YScPd2 in P4/mmm, (110) surface, 9.5 Å film | MS-PBEl (remark: doubtful) | density of states within about 0.2 eV of the Fermi level 0.638 states/eV per atom
trigonal AuCoIn in #156, (11-20) surface, film thickness 6.7 Å | HSE06 hybrid DFT | net moment 0.61 μB per atom
RhAsS in Pmn21 | MACE-MPA-0 (machine-learned potential) | volume 17.2 Å³ per atom
hexagonal Al$_3$CuTi$_2$ in #194 | HSE06 hybrid DFT | calculated band gap 0.00 eV
tetragonal AlAu in #129, neutral Al vacancy defect, 32-atom supercell | HISS | density of states within about 0.4 eV of the Fermi level 0.177 states/eV per atom
Ba2ThS6 in P42/nmc, (100) surface, 10.9 Å film | HSE06 hybrid DFT | surface energy 0.45 J/m²
Ca2Pt4ZnSi3 in P-4m2, neutral Pt vacancy (site 1 of 3), 40-atom cell, from the pure elements | SOGGA (remark: doubtful: it includes the strain energy of another functional's geometry) | defect formation energy 1.94 eV
tetragonal NaORb in #129, (100) surface, film thickness 6.1 Å | r2SCAN meta-GGA | electron affinity 1.29 eV
Rb3NbSe2Te2 in Fmm2 | r2SCAN meta-GGA | volume 40.5 Å³ per atom
tetragonal C$_2$CoNb in #123 | DFT (PBEsol) | transverse speed of sound in a polycrystal 4.218 km/s | elastic Debye temperature 657.2 K
ZrSSe in P3m1, N substituting for Se (site 5 of 5), 1 in 15 | HSE06+D3(BJ) | calculated gap between filled and empty levels 0.000 eV
trigonal Al$_5$In$_3$N$_7$P in #156 | mBEEF | density of states within about 0.4 eV of the Fermi level 0.125 states/eV per atom
In$_2$Te, thin (110)-oriented layer, thickness t ≈ 12 Å | DFT (PBEsol) | lattice constant a 6.283 Å | lattice constant b 6.827 Å | mean distance to the nearest neighbour 2.960 Å | height between the outermost atoms 11.25 Å
tetragonal MoV$_8$ in #139 | DFT (PBEsol) | volume 13.2 Å³ per atom
tetragonal LaMo$_2$O$_8$Rb in #126, neutral O vacancy defect, 24-atom supercell, referenced to the pure elements | DFT-LDA (remark: doubtful: it includes the strain energy of another functional's geometry) | defect formation energy 5.40 eV
cubic AlCoSi in #216, neutral Si vacancy defect, 24-atom supercell, referenced to the pure elements | SevenNet-l3i5 (machine-learned potential) | defect formation energy 2.89 eV